crystal & symmetry & system & lab value & functional & remark & magnetic moment [μB per atom] \\
\hline
iron gallium oxide (Fe2Ga2O5) & P-3m1 & - & - & rVV10 & - & 0.91 \\
Mn3Ge & P63/mmc & at 8 GPa & Mn3Ge (D0_22, I4/mmm) at ambient pressure: saturation moment per atom 0.23 μB (298 K, composition Mn3.4Ge) & DFT (PBEsol) & - & 1.03 \\
vanadium telluride (VTe2) & P63mc & at 1 GPa & - & rev-vdW-DF2 & doubtful & 0.24 \\
barium hafnium manganese oxide (Ba3HfMn2O9) & P3m1 & - & - & SCAN0 & - & 0.00 \\